Calculated properties

Crystal & Symmetry & Case & Functional & Remark & Result & lab value \\
\hline
monoclinic TaTiNbMo$_{3}$ & P2/m & - & TM & - & density of states N(E) averaged over approximately E$_{F}$ ± 0.4 eV 0.986 states/eV per atom & - \\
tetragonal FeIr$_{2}$Zn & P4/mmm & - & MVS & - & density of states N(E) averaged over approximately E$_{F}$ ± 0.4 eV 0.638 states/eV per atom; spin polarization ratio near the Fermi energy -1.46 %; maximum site-projected spin moment 3.110 μB & - \\
tetragonal TaWNi$_{12}$Ga$_{2}$ & I4/mmm & - & r2SCAN & - & density of states N(E) averaged over approximately E$_{F}$ ± 0.4 eV 0.533 states/eV per atom & - \\
cubic Ti$_{2}$O$_{3}$ & Ia-3 & - & r2SCAN & - & density of states N(E) averaged over approximately E$_{F}$ ± 0.4 eV 0.576 states/eV per atom; spin polarization ratio near the Fermi energy 91.78 %; shear modulus (VRH average) 63.28 GPa; isotropic Young's modulus in the Voigt–Reuss–Hill (VRH) scheme 172.0 GPa; stiffness matrix element C11 290.9 GPa; stiffness matrix element C12 158.6 GPa & Ti2O3 (α-Al2O3 type, R-3c): shear modulus = 93.92 GPa (300 K, Hill average of single-crystal constants, ultrasonic pulse) \\
CaPbCu4O6 & Pmm2 & - & GAM & - & density of states N(E) averaged over approximately E$_{F}$ ± 0.4 eV 0.347 states/eV per atom & - \\
rhombohedral Zr$_{3}$TaNb$_{8}$ & R3m & cell parameters taken from Zr$_{3}$TaCr$_{8}$ & PBEsol & - & density of states N(E) averaged over approximately E$_{F}$ ± 0.4 eV 0.883 states/eV per atom & - \\
orthorhombic FeCuSi & Cmcm & at p = 4 GPa & HSE06 & - & density of states N(E) averaged over approximately E$_{F}$ ± 0.4 eV 0.233 states/eV per atom; maximum site-projected spin moment 2.607 μB & - \\
orthorhombic Hf$_{3}$TiTa$_{4}$Si$_{4}$ & Amm2 & - & TPSS & - & density of states N(E) averaged over approximately E$_{F}$ ± 0.4 eV 0.504 states/eV per atom & - \\
monoclinic Zn$_{3}$Hg$_{3}$Se$_{5}$Te & C2/m & cell parameters taken from Zn$_{3}$Sn$_{3}$Se$_{5}$Te & PBEsol & - & density of states N(E) averaged over approximately E$_{F}$ ± 0.4 eV 0.317 states/eV per atom & - \\
CuZrF6 & P-31c & - & PBEsol & - & density of states N(E) averaged over approximately E$_{F}$ ± 0.4 eV 0.331 states/eV per atom; spin polarization ratio near the Fermi energy -99.61 %; maximum site-projected spin moment 0.767 μB & - \\
tetragonal Mo$_{5}$Al$_{3}$ & I4/mcm & at p = 4 GPa & r2SCAN & - & density of states N(E) averaged over approximately E$_{F}$ ± 0.4 eV 0.564 states/eV per atom & - \\
tetragonal CrRh$_{2}$Ni$_{9}$ & P4/mmm & - & PBEsol & - & density of states N(E) averaged over approximately E$_{F}$ ± 0.4 eV 1.718 states/eV per atom; spin polarization ratio near the Fermi energy 6.36 %; maximum site-projected spin moment 1.622 μB; E$_{MCA}$ (positive: easy axis, negative: easy plane) 0.019 meV per atom; magnetocrystalline anisotropy energy per unit volume (positive values favor an easy axis) 0.283 MJ/m³; orbital magnetic moment of the most magnetic element 0.004 μB & - \\
monoclinic Ag$_{2}$Sb$_{2}$MnS$_{6}$ & C2/m & - & MS0 & - & density of states N(E) averaged over approximately E$_{F}$ ± 0.4 eV 0.365 states/eV per atom; spin polarization ratio near the Fermi energy 30.49 %; maximum site-projected spin moment 4.317 μB & - \\
BaSrGa6AlIn & Imm2 & +1% biaxial strain in the (010) plane & r2SCAN & doubtful & density of states N(E) averaged over approximately E$_{F}$ ± 0.4 eV 0.285 states/eV per atom; E(ε) − E(0) 1.209 meV per atom & - \\
monoclinic Ru$_{5}$NiSi$_{6}$ & C2/m & uniaxial strain ∥ [010]: +2%, transverse dimensions constant & PBEsol & - & density of states N(E) averaged over approximately E$_{F}$ ± 0.4 eV 0.438 states/eV per atom; E(ε) − E(0) 5.078 meV per atom; σ (uniaxial, tension positive) 6.799 GPa & - \\
triclinic In$_{12}$C$_{2}$P$_{3}$N & P1 & (001) in-plane biaxial strain of +2.4% & HSE06 & - & density of states N(E) averaged over approximately E$_{F}$ ± 0.4 eV 0.218 states/eV per atom; E(ε) − E(0) 6.262 meV per atom; average of the two in-plane principal stresses (tension taken as positive) 2.057 GPa & - \\
Hf3CdC2 & P63/mmc & +1.6% biaxial strain in the (11-20) plane & PBEsol & - & density of states N(E) averaged over approximately E$_{F}$ ± 0.4 eV 0.393 states/eV per atom; E(ε) − E(0) 7.328 meV per atom; average of the two in-plane principal stresses (tension taken as positive) 4.713 GPa & - \\
trigonal Hf$_{3}$TiSe$_{7}$Te & P3m1 & - & HSE06 & - & density of states N(E) averaged over approximately E$_{F}$ ± 0.4 eV 0.157 states/eV per atom & - \\
rhombohedral Cs$_{4}$Hg$_{4}$Tl$_{4}$BiSb$_{3}$ & R3m & - & PBEsol & doubtful: the cell's symmetry or starting geometry may have kept it from a lower structure & density of states N(E) averaged over approximately E$_{F}$ ± 0.4 eV 0.519 states/eV per atom & - \\
tetragonal Co$_{8}$Li$_{3}$ZnGe$_{4}$ & I4/mmm & - & rev-vdW-DF2 & - & density of states N(E) averaged over approximately E$_{F}$ ± 0.4 eV 0.628 states/eV per atom & - \\
KUCuS3 & Cmcm & +1.5% uniaxial strain along [001] & AM05 & - & density of states N(E) averaged over approximately E$_{F}$ ± 0.4 eV 1.024 states/eV per atom; spin polarization ratio near the Fermi energy 97.69 %; maximum site-projected spin moment 1.984 μB & - \\
monoclinic Y$_{6}$As$_{2}$SbBi$_{3}$ & C2/m & under uniaxial strain of -3% in the [100] direction & r2SCAN & - & density of states N(E) averaged over approximately E$_{F}$ ± 0.4 eV 0.126 states/eV per atom; E(ε) − E(0) 11.65 meV per atom; σ (uniaxial, tension positive) -4.403 GPa & - \\
tetragonal Ta$_{3}$NbMo$_{2}$ & I4/mmm & ordering with I4/mmm symmetry, 67% of pairs unlike & rSCAN & - & density of states N(E) averaged over approximately E$_{F}$ ± 0.4 eV 0.974 states/eV per atom & - \\
cubic La$_{3}$Pt$_{3}$Bi$_{4}$ & I-43d & (001) in-plane biaxial strain of +2% & r2SCAN & - & density of states N(E) averaged over approximately E$_{F}$ ± 0.4 eV 0.755 states/eV per atom; E(ε) − E(0) 6.606 meV per atom; average of the two in-plane principal stresses (tension taken as positive) 2.003 GPa & - \\